cubic Sm3Au3Bi4 (space group I-43d, No. 220) by r2SCAN+rVV10 → average frequency weighted by the Sm partial VDOS 91 cm⁻¹, average frequency weighted by the Au partial VDOS 86 cm⁻¹, average frequency weighted by the Bi partial VDOS 89 cm⁻¹
monoclinic Ti2VO2(PO4)2 (space group P21/c, No. 14) by r2SCAN+U and HSE06 → max. polar LO freq. 1230 cm⁻¹
MgSnN2 (space group I-42d) by r²SCAN → max. thickness-shear k² 4.0 %, thin-film piezo coefficient e31f (max.) 0.64 C m⁻², maximum thin-film energy harvesting figure of merit 4.6 GPa
pyrochlore Lu2Ti2O7, oxygen 1s core state, reference: IrO2, in space group 136 by r²SCAN → binding energy with respect to the top of the valence band 527.86 eV, XPS chemical shift -2.14 eV, initial-state core-level shift -3.43 eV, final-state screening contribution to the chemical shift 1.29 eV
monoclinic Sr2YbSbO6 (space group P21/c, No. 14), evaluated at temperature T = 300 K by r²SCAN → frequency at which the normalised accumulated lattice thermal conductivity reaches 50% 58 cm⁻¹, frequency at which the normalised accumulated lattice thermal conductivity reaches 90% 159 cm⁻¹
trigonal YCuZnP2 (space group P3m1, No. 156) by r²SCAN (remark: signs depend on the cell's orientation) → piezoelectric stress coefficient e15 0.42 C m⁻², piezoelectric stress coefficient e22 -0.15 C m⁻², piezoelectric stress coefficient e31 0.00 C m⁻², piezoelectric stress coefficient e33 -0.05 C m⁻²
CsReO4 (space group Pnma) by r²SCAN → max. polar LO freq. 1002 cm⁻¹
CuScAs2O7 (space group C2) by r²SCAN → Raman shift of the strongest line 441 cm⁻¹, percentage of the total Raman spectral area in the strongest line 16, Raman efficiency of the strongest peak 1800 ×10⁻⁹ per cm per sr, Raman scattering efficiency dS/dΩ summed over all modes 11000 ×10⁻⁹ per cm per sr, directionally averaged high-frequency permittivity 4.21
triclinic CaSi2B2O8 (space group P-1, No. 2), free carriers (electrons) by HSE06 + SOC → Seebeck coefficient at 600 K and a carrier concentration of 1e+18 cm⁻³ -588 μV/K, Seebeck coefficient at 600 K and a carrier concentration of 1e+19 cm⁻³ -391 μV/K, Seebeck coefficient at 600 K and a carrier concentration of 1e+20 cm⁻³ -210 μV/K, Seebeck coefficient at 600 K and a carrier concentration of 1e+21 cm⁻³ -84 μV/K
rhombohedral CaZrO3 (space group R3c, No. 161), free carriers (electrons) by r2SCAN + SOC → largest ratio of power factor to scattering time at 300 K 13 ×10¹⁰ W/(m K² s), largest ratio of power factor to scattering time at 600 K 40 ×10¹⁰ W/(m K² s), largest ratio of power factor to scattering time at 900 K 57 ×10¹⁰ W/(m K² s)
orthorhombic Mg4Te3S (space group Pmm2, No. 25) by r2SCAN+rVV10 and r2SCAN → average energy of the polar longitudinal-optic modes 40 meV
hexagonal GaTe (space group P63/mmc) by r2SCAN + SOC (remark: The undoped crystal's own electrons and holes change the coefficient by 10 μV/K or more up to 10¹⁸ per cm³ at 600 K and up to 10¹⁹ at 900 K, and the second set's often at heavier doping and lower temperature too. Those values hang on the gap, and on giving electrons and holes the same relaxation time. r2SCAN usually makes a gap too narrow. HSE06 gives these bands a gap of 0.78 eV) → intrinsic carrier conc. (T = 300 K) 1.4e+15 cm⁻³, intrinsic carrier conc. (T = 600 K) 3.2e+17 cm⁻³, intrinsic carrier conc. (T = 900 K) 2.6e+18 cm⁻³
tetragonal Li2TaNbO6 (space group P4mm, No. 99), free carriers (electrons) by r2SCAN + SOC → Seebeck coefficient at 300 K and a carrier concentration of 1e+18 cm⁻³ -544 μV/K, Seebeck coefficient at 300 K and a carrier concentration of 1e+19 cm⁻³ -347 μV/K, Seebeck coefficient at 300 K and a carrier concentration of 1e+20 cm⁻³ -160 μV/K, Seebeck coefficient at 300 K and a carrier concentration of 1e+21 cm⁻³ -27 μV/K
K2Na2CeO4 (space group C2/m), at 300 K by r²SCAN → frequency at which the normalised accumulated lattice thermal conductivity reaches 50% 50 cm⁻¹, frequency at which the normalised accumulated lattice thermal conductivity reaches 90% 170 cm⁻¹
Ti2TlC (space group P63/mmc), holes by HSE06 + SOC → Seebeck coefficient at 900 K and a carrier concentration of 1e+18 cm⁻³ 24 μV/K, Seebeck coefficient at 900 K and a carrier concentration of 1e+19 cm⁻³ 24 μV/K, Seebeck coefficient at 900 K and a carrier concentration of 1e+20 cm⁻³ 24 μV/K, Seebeck coefficient at 900 K and a carrier concentration of 1e+21 cm⁻³ 23 μV/K
tetragonal LaAg5F8 (space group I-4m2, No. 119) by r²SCAN → frequency of the strongest IR mode 203 cm⁻¹, infrared intensity IIR of the strongest IR-active phonon 658 km/mol, sum of IR intensities 3040 km/mol, max. polar LO freq. 378 cm⁻¹